Task: estimate the DFT-LDA result for SrHOF in P63mc (remark: doubtful: it relaxed to a cell whose proportions differ from the given one's by over 8%).
Answer: volume per atom 12.2 Å^3/atom

Task: estimate the DFT (PBEsol) result for tetragonal Bi₂Fe in I4/mcm, no. 140 (↑↓↑↓ spin order) (remark: doubtful).
Answer: ΔE vs. the FM-start solution 208.6 meV per Fe atom

Task: estimate the WC result for trigonal HgS₅SeZn₅ in P3m1, no. 156.
Answer: theoretical smallest direct gap 0.923 eV

Task: estimate the AM05 result for tetragonal Ge₄SSeTe₂ in I4̄, no. 82.
Answer: electronic density of states near the Fermi level (within about 0.2 eV) 0.362 states/eV per atom

Task: estimate the DSH result for Ruddlesden-Popper Ba2SnO4 in I4/mmm (+3% shear strain between [110] and [001]) (remark: doubtful: differences from other cells or methods may come from unequal k-meshes, smearings or other settings).
Answer: theoretical smallest direct gap 5.956 eV

Task: estimate the DFT-LDA result for orthorhombic B₃Ni₄ (under 3 GPa).
Answer: electronic density of states near the Fermi level (within about 0.4 eV) 0.342 states/eV per atom

Q: What does HSE06 hybrid DFT give for O3-NaO₂Sc (under +2.25% shear between [0001] and [11̄00])?
A: The theoretical electronic band gap is 5.81 eV.

Task: estimate the DFT (PBEsol) result for monoclinic MoO₅P in C2/c, no. 15.
Answer: lowest optical-branch frequency at the BZ center (negative for an imaginary mode) 68.06 cm^-1

Q: What does SevenNet-0 (machine-learned potential) give for cubic Fe₄NbV in F4̄3m, no. 216?
A: The E_form is -0.16 eV per atom.

Task: estimate the r2SCAN+rVV10 result for cubic Xe in Fm3̄m, no. 225.
Answer: theoretical smallest direct gap 6.826 eV
Measurements on Xe (fcc, Fm-3m) find a band gap of 9.3 eV.

Task: estimate the PBEsol+DMFT result for rhombohedral BaO₈Pd₄ in R3̄m, no. 166.
Answer: largest paramagnetic-state d-shell local moment at long times 1.428 μ_B and maximum equal-time d-shell moment 1.575 μ_B

Q: What does DFT-LDA give for monoclinic Pt₃Se₄Te₂ in Cm, no. 8 (under 6 GPa)?
A: The electronic density of states near the Fermi level (within about 0.2 eV) is 0.336 states/eV per atom.